First-principles data

Mg4SnSe2STe2 [Pm] by HSE03 (remark: doubtful: it includes the strain energy of another functional's geometry) → energy of mixing from Mg4SnS3Te2 and Mg4SnSe3Te2 in the R3m structure 4.152 meV/atom